DFT results

crystal	system	method	remark	energy change on moving the solute from a substitutional site in bulk CuAl$_2$ to the most stable segregation site [eV]
Ag substituting for Al at the Σ5 (310)[001] symmetric tilt grain boundary in θ-CuAl$_2$	one solute atom per 0.91 nm²	GGA-PBEsol	not checked against measurements	-0.43
P substituting for Al at the coincidence θ-CuAl$_2$–TaN interface (Al-terminated CuAl$_2$(001), Ta-terminated WC-type TaN(0001))	one solute atom per 1.08 nm², matched at 3:15 surface cells, rotated by 15°, TaN strained by 0.1% and -3.7%	r²SCAN	not checked against measurements; an idealized interface, with no sites tried inside the TaN	-0.82